Simulation summary

When a regular C-C bond with added F near the interface of SiO2 on the polar faces of 4H-SiC (model 4) (4H-SiC(0001) Si-face/SiO2, interface no. 1, 1.1 Å on the semiconductor side) is calculated with r2SCAN (remark: one site in one model; a metastable level in HSE06; the passivant doesn't stay bonded at the defect; the defect moves or rebonds away from this site; the same calculation in HSE06 missed its lab check), the thermodynamic charge-state transition energy (+1/0) measured from the valence band top of 4H-SiC is 1.06 eV and the thermodynamic charge-state transition energy (0/-1) measured from the valence band top of 4H-SiC is 0.46 eV.